Calculations on a C atom (in C4H13N2OZr; bonded to 3 H and N; C-N 1.47 Å; one of 3 alike) of the adsorbed product of the step O-Zr(NMe2)3* + H2O → O-Zr(NMe2)2(OH)* + HNMe2 (earlier: Zr(NMe2)4 binds at O-H and loses NMe2 as HNMe2) on hydroxylated α-cristobalite SiO2(101) (single silanols, 4.9 OH/nm²) (coverage 0.61 per nm²) with PBEsol ΔSCF on r²SCAN+rVV10 geometries (remark: not checked against measurements; the product may have lower forms) yield a C 1s binding energy shift with respect to C bound to 3 H and one N in gas-phase TDMAZr of 0.05 eV.